HfGeN2O (space group Cc) (-0.5% biaxial strain in the (001) plane) was studied in mBJ (remark: doubtful), where its CBM effective mass equals 2.09 m₀.
rhombohedral LaGaO₃ was studied in r²SCAN, where its CBM effective mass equals 0.49 m₀.
Within PBEsol, monoclinic Pb₅SSe₄ (space group C2/m, No. 12) ((001) in-plane biaxial strain of +2%, no out-of-plane cell relaxation) (remark: doubtful: the gap is so narrow that the bands may be inverted) is found to have a CBM effective mass of 0.12 m₀.
Within PBEsol, cotunnite HfO2 (space group Pnma) is found to have a CBM effective mass of 0.81 m₀.
orthorhombic Na₂AlF₅ (space group Immm, No. 71) was studied in PBEsol, where its CBM effective mass equals 0.57 m₀.
Within r²SCAN, tetragonal K₃Mg₂F₇ (space group I4/mmm, No. 139) ((001) in-plane biaxial strain of -3%, no out-of-plane cell relaxation) is found to have a CBM effective mass of 0.62 m₀.
Within v2-sregTM, trigonal TlMgSbBr₆ (space group P312, No. 149) is found to have a CBM effective mass of 1.17 m₀.
Within optPBE-vdW, SnO2 (space group I4/m) is found to have a CBM effective mass of 0.30 m₀. When SnO2 (P42/mnm) is measured, the electron mass is 0.3 m_e (density-of-states).
triclinic C₈H₁₂O₄ (space group P1̄, No. 2) (at 6 GPa) was studied in optB88-vdW, where its CBM effective mass equals 2.98 m₀.
Within TASK, orthorhombic Pb₂CdS₂Se (space group Imm2, No. 44) (sheared by +2.25% between the [001] and [100] axes) (remark: doubtful) is found to have a CBM effective mass of 0.26 m₀.
La₂Zr₂O₇ pyrochlore was studied in r²SCAN, where its CBM effective mass equals 1.07 m₀.
Within PBEsol, tetragonal K₂CdSiSe₄ (space group I4̄2m, No. 121) is found to have a CBM effective mass of 0.22 m₀.
Al5Sb3Se3 (space group Pmm2) (+1.6% uniaxial strain along [010]) was studied in HLE17, where its CBM effective mass equals 0.23 m₀.
Within PBEsol, orthorhombic BaPbSn₂O₆ (space group Pmm2, No. 25) (under biaxial strain of -4.5% in the (010) plane) is found to have a CBM effective mass of 0.26 m₀.
rhombohedral RbYIn₂I₆ (space group R3, No. 146) was studied in r²SCAN (remark: doubtful), where its CBM effective mass equals 1.82 m₀.
tetragonal Cs₃CrO₈ (space group I4̄2m, No. 121) was studied in vdW-DF2, where its CBM effective mass equals 4.58 m₀.
Within r²SCAN, tetragonal LaBi₂O₄Cl (space group P4/mmm, No. 123) is found to have a CBM effective mass of 0.30 m₀.
cubic Kr (space group Fm3̄m, No. 225) (at 8 GPa) was studied in LDA (remark: doubtful), where its CBM effective mass equals 0.31 m₀. Experiment gives Kr (solid, Fm-3m) at ambient pressure an electron mass of 0.5 m_e (from Wannier series of methyl iodide impurity, impurity absorption spectra).
Within PBEsol, orthorhombic AlGa₂N₃ (space group Cmc2₁, No. 36) (under uniaxial strain of -1.5% in the [001] direction) is found to have a CBM effective mass of 0.23 m₀.
Within PBEsol, triclinic Au₂HPSe₄ (space group P1, No. 1) is found to have a CBM effective mass of 0.76 m₀.
Within HLE17, monoclinic C₂F₆Zn (space group P2₁/c, No. 14) (at 2 GPa) (remark: doubtful) is found to have a CBM effective mass of 3.06 m₀.
Na2SiMoN4 (space group I-4) was studied in r²SCAN, where its CBM effective mass equals 1.55 m₀.
Within LDA, ZnIn4P4Se (space group R3m) (+0.8% biaxial strain in the (0001) plane) is found to have a CBM effective mass of 0.04 m₀.
Within PBEsol, tetragonal PbZnS₂ (space group I4̄2d, No. 122) (remark: doubtful) is found to have a CBM effective mass of 0.44 m₀.